Crystal & Symmetry & Case & Functional & Remark & Result \\
\hline
HfO2 & Pca21 & W on Hf's site, net spin 1 μB at charge +1 and 2 μB at charge 0 & r2SCAN + one-dimensional multiphonon theory with HSE06 coupling & from an extrapolated curve; other routes probably dominate; such values missed their lab check badly, and real capture can be far faster & hole trapping cross-section at 300 K, direct multiphonon mechanism, trap charge 0 before capture 3.2e-24 cm² \\
α-Al2O3 & R-3c, rhombohedral & V_O–Mg_Al complex, total magnetic moment 0 μB for q = +1 and 1 μB for q = 0 & r2SCAN + one-dimensional multiphonon theory with HSE06 coupling & from an extrapolated curve; other routes probably dominate; such values missed their lab check badly, and real capture can be far faster & electron capture cross section by direct multiphonon emission at 300 K for the defect in charge state +1 5.1e-21 cm² \\